Calculated properties

| compound | space group | case | functional | remark | result |
|---|---|---|---|---|---|
| CH3NC(CH3)O* dissociation to CH3C(O)NCH2* + H* at the (111) surface of nickel | - | - | optB88-vdW//rev-vdW-DF2 | the same calculation in rev-vdW-DF2 missed its lab check | forward activation barrier from the adsorbed reactant 0.81 eV |
| reaction Ir(acac)* + H* → Ir* + Hacac* on Ir(211) | - | Hacac: acetylacetone (enol), acac: acetylacetonate | optB88-vdW//rev-vdW-DF2 | the same calculation in rev-vdW-DF2 missed its lab check; a much lower path may exist; DFT didn't follow the whole path | activation energy Ea (reference: reactants adsorbed separately) 1.14 eV |
| 1,2,4-triazole adsorbed on diamond(100)-(2×1), with one H on each dimer atom | - | coverage 0.99 × 10¹⁴ cm⁻², molecular state | rev-vdW-DF2//r²SCAN+rVV10 | not checked against measurements | adsorption energy (negative if bound) -0.29 eV |
| gas-phase reaction SnMe(NMe2)3 + NH3 → Sn(NH2)(NMe2)3 + CH4 | - | - | transition-state theory on CCSD(T)//PBE0-D3(BJ) | not checked against measurements; the barrier from the reactants' complex may be much higher | common logarithm of the pseudo-unimolecular rate constant in s⁻¹ at 200 °C with the co-reactant at 100 Pa -16.7; common logarithm of the pseudo-unimolecular rate constant in s⁻¹ at 300 °C with the co-reactant at 100 Pa -13.4; common logarithm of the pseudo-unimolecular rate constant in s⁻¹ at 400 °C with the co-reactant at 100 Pa -10.9 |
| gaseous SeMe(SiH3) | - | name: methyl(silyl)selenium | binary-encounter-Bethe (BEB) theory on Hartree-Fock orbitals with an ωB97M-V threshold | not checked against measurements | σ_ion (total, electron impact, 10 eV) 0.339 Å²; σ_ion (total, electron impact, 12 eV) 0.984 Å²; σ_ion (total, electron impact, 15 eV) 2.52 Å²; σ_ion (total, electron impact, 20 eV) 5.32 Å²; σ_ion (total, electron impact, 30 eV) 9.01 Å²; σ_ion (total, electron impact, 50 eV) 11.4 Å² |
| HfAl | Cmcm | stoichiometric crystal | r²SCAN + transition-state theory with r²SCAN vibrations | this method missed its lab check on diffusion in compounds; a lower path may exist | activation energy for net-transport (non-tracer) diffusion of whole formula units along the c axis at 300 °C 4.32 eV; lg(D∥c/(cm²/s)) for net, non-tracer transport of complete formula units, T = 100 °C -59.1; lg(D∥c/(cm²/s)) for net, non-tracer transport of complete formula units, T = 300 °C -38.8; lg(D∥c/(cm²/s)) for net, non-tracer transport of complete formula units, T = 400 °C -33.2; c-axis Arrhenius prefactor of the net-transport diffusivity of formula units, non-tracer 0.1 cm²/s; c-axis activation volume for net diffusive transport of whole formula units (not tracer diffusion) 0.69 atomic volumes |
| the reaction (Cp)* → CHCHCHCHCH* on Rh(111) precovered with 4.0 CO per nm² | - | 1.01 nm² cell | r²SCAN+rVV10//rev-vdW-DF2 | not checked against measurements; the slab's lower magnetic state isn't used | reaction energy at infinite separation of the adsorbed species 0.45 eV |
| gaseous CuCp(OH2) | - | name: aqua(cyclopentadienyl)copper | ωB97M-V//ωB97X-D3(BJ) | - | Cu 4s character of the excess-electron orbital in the fragmented anion 90 %; contribution from outside the free atoms' occupied shells to the added electron's orbital in the fragmented anion 6 %; RMS orbital radius r_rms of the additional electron in the fragmented negative ion 2.2 Å |